{"compound": "aqueous conversion of [Ba(C2O4)(H2O)8] (tricapped trigonal prismatic, singlet, ligand bound by 1 carboxyl O) to [Ba(C2O4)(H2O)7] (dodecahedral, singlet, ligand bound by 1 carboxyl O)", "system": "balanced by liquid water; ligand, in any protonation state: oxalate", "method": "LC-ωPBE-D3(BJ)/SMD//B3LYP-D4 with no outer waters", "remark": "not checked against measurements", "standard ΔG at 25 °C [kJ/mol]": -15.6}
{"compound": "gas-phase abstraction Nb((CH3)3CN)(N(CH3)2)3 + OH → Nb(CH3C(CH2)(CH3)N)(N(CH3)2)3 + H2O", "method": "transition-state theory with Eckart tunneling on PW6B95-D3(BJ)//ωB97X-D3(BJ)", "remark": "not checked against measurements; overstated, as the saddle lies below the reactants; the pair may be trapped as a complex", "log10 of the high-pressure-limit rate constant (cm³ molecule⁻¹ s⁻¹) at 100 °C": -11.3, "log10 of the high-pressure-limit rate constant (cm³ molecule⁻¹ s⁻¹) at 200 °C": -11.7, "log10 of the high-pressure-limit rate constant (cm³ molecule⁻¹ s⁻¹) at 300 °C": -11.9, "log10 of the high-pressure-limit rate constant (cm³ molecule⁻¹ s⁻¹) at 400 °C": -12.0}
{"compound": "TaC(100)-supported Pd_6 cluster (bare support)", "system": "lowest-energy 2D structure, lying flat", "method": "r²SCAN+rVV10", "shortest Pd-Pd distance in the cluster [angstrom]": 2.80, "distance to the nearest surface C atom [angstrom]": 2.01, "overall charge state of the cluster from Bader charge analysis [e]": -1.51, "cluster net spin magnetic moment from Hirshfeld analysis [Bohr magnetons]": 0.0, "adhesion energy of the cluster to the support, without cluster relaxation energy (positive = attractive) [eV]": 16.44}
{"compound": "gas-phase oxidative addition NbCp(CO)3 + HI → NbHCpI(CO)3", "method": "PW6B95-D3(BJ)//ωB97X-D3(BJ)", "remark": "the same calculation in ωB97M-V missed its lab check on transition metals' reaction enthalpies", "H(products) − H(reactants) at 298 K [kJ/mol]": -190.7}
{"compound": "a bilayer of BiTeBr (Te-Bi-Br from the bottom) midway between AbC AbC and AbC BcA stacking", "system": "sites lettered from the bottom, anions in capitals", "method": "HSE06-D3(BJ) on r²SCAN+rVV10 geometries", "remark": "not checked against measurements; sensitive to the layer spacing, which this method didn't relax", "energy difference ΔE from the AbC AbC configuration [meV per unit cell]": 38.98}
{"compound": "gas-phase dissociation Al(EtCp)Me2 → Al(EtCp)Me + CH3", "method": "CCSD(T)//ωB97X-D3(BJ)", "remark": "not checked against measurements", "bond cleavage energy at 0 K [eV]": 3.29}
{"compound": "the aqueous cleavage of the Si-Si bond of SiH(OSiH3)(SiH3)-SiH3 (a cluster model of silicon's native oxide) by HF2⁻ with NH4⁺", "system": "3 further explicit waters, etchant at 1 mol/L, its parts already together, associative path", "method": "ωB97M-V/C-PCM//B3LYP-D4", "remark": "this method missed its lab check; the change with temperature is unreliable; B3LYP-D4 and ωB97M-V disagree, so the saddle may be misplaced", "log10 of the Eyring rate constant per bond (s⁻¹) at 80 °C and 1 M preassociated etchant": -1.6}
{"compound": "diamond cubic Si", "space_group": "Fd-3m", "system": "Bi on Si's site next to Se on Si's site, charge 0, spin 1/2, about C3v symmetry, nucleus: Bi with 3 Si at 2.62 to 2.63 Å and 1 Se at 3.16 Å, part of the defect, 3.86 Å from the atom with the most spin", "method": "HSE06", "remark": "probably depends on the cell's size", "site spin magnetisation (Voronoi-cell integration) [electrons]": 0.008, "s contribution to the site's PAW-sphere spin magnetisation [electrons]": 0.002, "net p-electron spin within the atom's projector augmented-wave sphere [electrons]": -0.001, "d-orbital spin population in the atom's PAW sphere [electrons]": 0.001}
{"compound": "polar orthorhombic (Pca21) Hf0.5Zr0.5O2 with N on 1.56% of the anion sites and F on 1.56% of the anion sites", "system": "stress-free, one quasi-random Hf16Zr16O62NF cell, lowest unconstrained path found for polarization reversal in 32 formula units", "method": "PBEsol", "remark": "not checked against measurements", "switching barrier E_b [meV per formula unit]": 54.8}
{"compound": "Ga3≡As• dangling bond near the HfO₂/GaAs(110) interface", "system": "1.2 Å into the GaAs from interface 2, the lower (110) face of GaAs against HfO2, total charge 0, reaction: As• + H2O → As-OH + H", "method": "r2SCAN", "remark": "one path at one site in one model; the released atom ends up bonded, not free; an end point may not be fully relaxed; the end is hardly a minimum; not checked against measurements", "final-state energy, E_FS, with the bare neutral dangling bond and H₂O in the gas phase as the energy zero [eV]": 1.37}
{"compound": "Ga₂O₃ in the amorphous phase", "system": "O atom (neighbours Ga at 1.81 Å (which has 4 O), Ga at 1.89 Å (5 O), Ga at 1.94 Å (5 O)), pristine structure from quench run 5", "method": "r2SCAN", "remark": "not checked against measurements; a learned potential made the glass", "initial-state O 1s core-level binding energy shift relative to the O average in the defect-free film [eV]": -0.73}
{"compound": "diamond-cubic Ge", "system": "lattice vacancy neighboring a substitutional Sb atom (VGe–SbGe), at the measured lattice, charge -2, spin 1/2, about Cs symmetry, nucleus: Ge with 4 Ge at 2.45 to 2.46 Å, 4.3 Å from the atom with the most spin, mean of 2 alike", "method": "HSE06", "remark": "probably depends on the cell's size", "site spin magnetisation (Voronoi-cell integration) [electrons]": 0.017, "s contribution to the site's PAW-sphere spin magnetisation [electrons]": 0.001, "net p-electron spin within the atom's projector augmented-wave sphere [electrons]": 0.009}